[r2SCAN ΔSCF on r2SCAN+rVV10 geometries] clean, distorted cubic TaN(100) surface, surface Ta atom (bonded to 5 N, and to Cl of the adsorbate; 0.6 Å below the adsorbate-free surface's top heavy atom) beside the adsorbed product of the step MoO2Cl2 → MoO2Cl* + Cl*, 0.65 nm⁻² coverage (remark: its lab check passed, but had no case like this; the thin slab distorts; the surface is metastable, as it has a lower form; the program warned about the relaxation's electronic state; the slab is probably too thin, so it may be 0.4 eV off; the product may have lower forms): EB(Ta 4f7/2) − EB(substrate Ta 4f7/2) = 0.16 eV, Ta 4f7/2 XPS shift due to initial-state effects, measured from the substrate's own peak = 0.15 eV, ΔBE_final(Ta 4f7/2) vs. substrate peak = 0.01 eV